Calculations on a two-dimensional (2D) nanosheet of monoclinic W2MoS5Se [Cm] (1 layer) with r2SCAN+D3(BJ) yield an energy of cleavage of 0.45 J/m^2.